Calculated properties

chalcopyrite AlCuTe2 (110) surface, film thickness 4.3 Å by PBE → conduction band minimum below the vacuum level 3.62 eV
wurtzite InP (10-10) surface (No. 186), film thickness 7.3 Å by PBE → conduction band minimum below the vacuum level 4.05 eV; vs experiment: InP (cubic, F-43m): electron affinity 4.38 eV
ordered KCl0.5Br0.5 (110) surface (No. 123), film thickness 13.1 Å by WC → conduction band minimum below the vacuum level 1.51 eV
monoclinic HNaO (010) surface, film thickness 8.4 Å by HSE06@PBE → conduction band minimum below the vacuum level 1.38 eV
CIn2O (11-20) surface (No. 187), film thickness 3.9 Å by LDA → conduction band minimum below the vacuum level 4.88 eV
rocksalt SnTe (001) surface (No. 225), film thickness 16.0 Å by SCAN → conduction band minimum below the vacuum level 3.88 eV; vs experiment: SnTe (cubic, Fm-3m): electron affinity 4.5 eV (298 K)
GaLiSe2 (11-20) surface (No. 160), film thickness 10.1 Å by LDA → conduction band minimum below the vacuum level 4.93 eV
Hf4Se3S5 (Cm), sheet, 2 layers by BLYP (remark: doubtful) → conduction band minimum below the vacuum level 4.94 eV
ordered Sn0.5Ge0.5 (11-20) surface (No. 156), 6.5 Å layer with hydrogen surface passivation by PBEsol → conduction band minimum below the vacuum level 3.82 eV
As2Ga3P (010) surface (No. 44), film thickness 17.8 Å by RPBE+D3 → conduction band minimum below the vacuum level 3.83 eV
ordered Hg0.5Mg0.5Se0.5Te0.5 (11-20) surface (No. 160), film thickness 6.7 Å by PBE → conduction band minimum below the vacuum level 3.98 eV
CdCl2 (No. 166), ultrathin sheet, 3-layer by LDA → conduction band minimum below the vacuum level 4.36 eV